According to ωB97X-D3(BJ), gaseous TiBr4 has a total dipole moment of 0.00 D. At the rev-vdW-DF2//r2SCAN+rVV10 level, tetrakis(dimethylamido)hafnium adsorbed on a full inhibitor layer of butyl(dimethylamino)dimethylsilane (bound by SiMe2(nBu)(NMe2) + H* → SiC6H15* + C2H7N; 2.1 per nm²), less one molecule per cell, on amorphous SiO₂ surface bearing 4.1 OH groups per nm² (1.45 nm² cell) (remark: not checked against measurements; one patch of a glass that a learned potential made; the slab has a lower form) shows a molecular ΔE_ads (negative for binding) of -1.02 eV. At the LDA on r2SCAN+rVV10 geometries level, a shorted capacitor of wurtzite Al0.67Sc0.33N (0001) on Ti-ended TiN(111) and under Al(111) (8 cation planes thick, ordered alloy with zigzag chains of the rarer cation, rock-salt TiN and fcc Al strained to fit the film, abrupt single-domain model) (remark: not checked against measurements; the bottom electrode is strained by up to 5.6%; an electrode reconstructed; such voltages were far off in lab checks, mostly with the wrong sign) shows a built-in potential Vbi (n-type Schottky barrier at the top electrode minus that at the bottom, at D = 0) of -0.15 V. At the HSE06 (relaxed in HSE06) level, N_O in amorphous Ga-Zn oxide (Ga:Zn = 1:1) (at an O site originally bonded to Ga at 1.83 Å, Ga at 1.88 Å, Zn at 1.99 Å) (remark: a learned potential made the glass; not checked against measurements, and a related check on crystals missed; one site in one model) shows an effective U parameter (correlation energy) of 0.22 eV.